According to DFT-PBEsol, the band of the bend of OH bonded to Si (the highest in wavenumber of 6 such; one mode per cell) at the reacting site before the step Si-O-H* + HfCl4 → Si-O-HfCl3* + HCl (earlier: SiCl4 binds at O-H and loses Cl as HCl, then H2O replaces the grafted group's Cl with OH, releasing HCl (three times)) on low-cristobalite SiO₂(101) (single-silanol coverage: 4.9 nm⁻²) (cell area 1.6 nm²) (remark: not checked against measurements) has an IR intensity per cell from the dynamic dipole normal to the surface of 6.9 km/mol.

At the r2SCAN+rVV10 level, the band of the C-H stretch of CH bonded to C and Si (2 modes per cell) at the reacting site after the step C2H2(g) → C2H2* (at the two atoms of one dimer (bare Si and bare Si)) on otherwise H-covered Si(001)-2×1 (2.4 nm² cell) (remark: not checked against measurements; the product may have lower forms) shows an IR intensity per cell from the dynamic dipole normal to the surface of 16 km/mol.

According to r2SCAN+rVV10, the band of the less bonded N-H stretch of hydrogen-bonded NH2 bonded to Hf and Si (one mode per cell) at the reacting site before the step N-HfCl3* + NH3 → N-HfCl2(NH2)* + HCl (earlier: HfCl4 binds at N-H and loses Cl as HCl) on β-Si₃N₄(0001) functionalized with NH₂ at 6.0/nm² and NH at 6.0/nm² (cell area 1.5 nm²) (remark: not checked against measurements) has an IR intensity per cell from the dynamic dipole normal to the surface of 0.8 km/mol.

According to rev-vdW-DF2, the band of the skeletal bend at Si bonded to two C, N and O (2 modes per cell) at the reacting site after the step O-H* + SiMe2(NMe2)2 → O-SiMe2(NMe2)* + HNMe2 on HfO₂(-111) (monoclinic, hydroxylated, terminal OH 2.3/nm², bridging OH 2.3/nm²) (cell area 1.3 nm²) (remark: not checked against measurements; the product may have lower forms; less sure, as it couples to atoms that were held) has an IR intensity per cell from the dynamic dipole normal to the surface of 1.5 km/mol.

At the rev-vdW-DF2 level, the band of the Al-O stretch of O bonded to Al, C and two Mo (mixed with the rock of CH3 bonded to C; skeletal bend at Mo bonded to Al, 10 Mo and O; the lower in wavenumber of 2 such; one mode per cell) at the reacting site after the step AlMe2(OiPr) → AlMe(OiPr)* + Me* on clean Mo(110) (cell area 1.1 nm²) (remark: not checked against measurements; the product may have lower forms) shows an IR intensity per cell from the dynamic dipole normal to the surface of 0.6 km/mol.

At the r2SCAN+rVV10 level, the band of the bend of CH bonded to two C (mixed with the bend of CH bonded to two C and Ru; bend of CH bonded to two C and Cu; one mode per cell) at the reacting site after the step RuCp2 → Ru(C5H5)* + C5H5* on clean Cu(111) (cell area 0.9 nm²) (remark: not checked against measurements; the product may have lower forms) shows an IR intensity per cell from the dynamic dipole normal to the surface of 0.4 km/mol.

According to DFT-PBEsol, the band of the antisymmetric C-H stretch of CH3 bonded to N (2 modes per cell) at the reacting site after the step SiMe3* → SiMe2* + Me* (earlier: SiMe3(NMe2) dissociates at its bond to NMe2) on bare Ir(111) (1.0 nm² cell) (remark: not checked against measurements; the product may have lower forms) has an IR intensity per cell from the dynamic dipole normal to the surface of 0.1 km/mol.

At the rev-vdW-DF2 level, the band of the bend of CH bonded to two C and Pt (mixed with the C-C stretch of CH bonded to two C and Pt; rock of CH3 bonded to C; the 4th highest in wavenumber of 7 such; one mode per cell) at the reacting site after the step Pt(MeCp)Me3 → Pt(MeCp)Me2* + Me* on ruthenium(0001) carrying a quarter monolayer of oxygen in hcp hollows, (2×2) (cell area 1.0 nm²) (remark: not checked against measurements; the product may have lower forms) shows an IR intensity per cell from the dynamic dipole normal to the surface of 0.6 km/mol.

According to r2SCAN+rVV10, the band of the O-H stretch of OH bonded to Ga (one mode per cell) at the reacting site after the step O-H* + AlMe3 → O-AlMe2* + CH4 on amorphous InGaZnO₄ surface with 6.9 OH groups per nm² (cell area 1.2 nm²) (remark: not checked against measurements; one small patch, and a learned potential made the glass; the product may have lower forms) has an IR intensity per cell from the dynamic dipole normal to the surface of 3.9 km/mol.